When a 4H-C drift layer (10 µm, 1e16 cm⁻³ doping) is calculated with VASP (mBJ), the breakdown voltage (BV) is 2320 V, the field at which the electron ionization coefficient α equals 10⁴ cm⁻¹ is 6.45 MV/cm and the hole ionisation threshold energy is 7.29 eV.
When 40 µm of 2H-GaN, doped to 2e15 cm⁻³ is calculated with VASP (mBJ), the breakdown voltage (BV) is 6160 V and the electron drift velocity at breakdown is 0.989 10⁷ cm/s.